DFT results

## AuInPd4 (Cmmm, orthorhombic)
DFT (r2SCAN) results
incompressibility: 162 GPa

## AgIr3Pt2 (Cm, monoclinic)
SevenNet-0 (machine-learned potential) results
incompressibility: 233 GPa

## Mg2NSc (R-3m, rhombohedral), using the Mg2InN cell parameters
DFT (r2SCAN) results
incompressibility: 74 GPa

## Br6IRb (R-3m, rhombohedral)
DFT-PBEsol results
incompressibility: 11 GPa

## AgAuPt6Zn4 (I4/mmm, tetragonal)
DFT-PBEsol results
incompressibility: 204 GPa

## KLiNb2Se6 (R3)
SevenNet-0 (machine-learned potential) results
incompressibility: 15 GPa

## Ag3Pt4W (I4/mmm, tetragonal)
DFT-PBEsol results
incompressibility: 205 GPa

## AgCu2 (I4/mmm, tetragonal)
PET-OMat-S (machine-learned potential) results
incompressibility: 119 GPa

## In3N4Y (Pm-3m, cubic)
DFT (r2SCAN) results
incompressibility: 175 GPa

## AgSi2Zr (P4/nmm, tetragonal)
PET-OMat-S (machine-learned potential) results
incompressibility: 117 GPa

## AuO2Rh (R-3m, rhombohedral)
DFT-PBEsol results
incompressibility: 194 GPa

## Sr2SI2 (R-3m)
rVV10 results
incompressibility: 23 GPa

## AuNiS2 (P2/c, monoclinic)
DFT (r2SCAN) results
incompressibility: 103 GPa

## AlIn3N6Sc2 (P3m1, trigonal)
SevenNet-l3i5 (machine-learned potential) results
incompressibility: 191 GPa

## Au7Ge (Fm-3m, cubic)
PET-OMAD-S (machine-learned potential) results
incompressibility: 148 GPa

## B6Hf2Nb (P6/mmm, hexagonal)
DFT (r2SCAN) results
incompressibility: 273 GPa